Calculated properties

Q: What does DFT (PBEsol) give for Rh_6 cluster adsorbed on Mo(110) (lowest total energy among the structures sampled, no cluster-surface reaction) (remark: the same calculation in r2SCAN+rVV10 missed its lab check)?
A: The binding energy per atom relative to isolated adatoms (positive = bound) is 0.21 eV, the E$_{detach}$ (one atom to an isolated adatom) is 0.26 eV, the E$_{form}$ per atom (vs. bulk metal) is -0.32 eV, the binding energy per atom relative to free atoms (positive = bound) is 7.00 eV, the reaction energy for dissociation into adsorbed fragments of 4 and 2 atoms is 0.48 eV and the reaction energy for dissociation into adsorbed fragments of 3 and 3 atoms is 0.51 eV.

Q: What does r2SCAN+rVV10 give for the reaction Si-N + HCl → Si-Cl + H-N of one molecule with one Si-N bond in Si$_{3}$N$_{4}$ glass (representative scissile bond of 1.68 Å, attacked Si center 4-fold coordinated by N, departing N 3-fold by Si, angled 126° and 137° from that bond) (remark: a learned potential made the glass; other bonds change too; the molecule splits at another bond first; the attacked bond doesn't fully break)?
A: The ZPE correction to the reaction energy (from the gas-phase molecule and pristine glass) is 0.19 eV.

Task: estimate the HSE06 on r2SCAN+rVV10 geometries result for ytterbium substituted on the hafnium site at the 180° domain wall on (010) in ferroelectric Pca2_1 Hf$_{0.5}$Zr$_{0.5}$O$_{2}$ (Pbca-type DW (tetragonal-mode reversal, no polar-layer shift), alternating (001) cation planes, charge state -1, defect site (0, 0, 0) of the nonpolar parent, 53 Å² of DW per defect) (remark: not checked against measurements; uncorrected for its images' field, which can attract the wall).
Answer: domain-wall binding energy of the defect (positive = bound) 0.043 eV and abs(ΔE) between the two domains 0.000 eV

Task: estimate the r2SCAN+rVV10 result for a free-standing (111)-cut slab of Pbca TiO$_{2}$ (brookite) containing 5 layers of metal atoms (hkl relative to a 9.2 Å × 5.4 Å × 5.1 Å cell, unpassivated) (remark: not checked against measurements).
Answer: average bond length d$_{avg}$ of surface O coordinated to 2 metal atoms 1.83 Å, ⟨q$_{Bader}$⟩ of surface O_2c -1.06 e, average bond length d$_{avg}$ of surface O coordinated to 3 metal atoms 1.97 Å and ⟨q$_{Bader}$⟩ of surface O_3c -1.19 e